According to DFT (PBEsol), ordered LiIn0.5Ga0.5Se2 in I-4 has a static dielectric constant of 8.9.

At the hybrid DFT (HSE06) level, intermetallic NiCu3In2 in P-3m1 (remark: without LO-TO splitting) shows a highest-frequency Γ mode without LO–TO splitting of 188 cm⁻¹.